An O atom (neighbours Zn at 1.97 Å (which has 4 O), In at 2.04 Å (5 O), In at 2.05 Å (3 O); 5.2 Å from the defect) at an O vacancy holding one H (charge 0; as H on metal; the missing O was bonded to 2 Ga and 2 Zn; nearest metals Ga at 1.7 Å, Zn at 2.5 Å, Ga at 2.9 Å, In at 3.3 Å and Zn at 3.5 Å) in underdense amorphous InGaZnO$_4$ of density 5.24 g/cm³ was studied in HSE06 on r2SCAN geometries (remark: not checked against measurements; a learned potential made the glass; this form is never the stable one in HSE06), where its ¹⁷O isotropic hyperfine coupling constant equals -71.6 MHz, its smallest-magnitude principal value of the ¹⁷O hyperfine tensor equals -57.5 MHz, its ¹⁷O HFC tensor principal value of intermediate magnitude equals -57.8 MHz and its ¹⁷O hyperfine coupling A$_{zz}$ (largest-magnitude principal value) equals -99.4 MHz.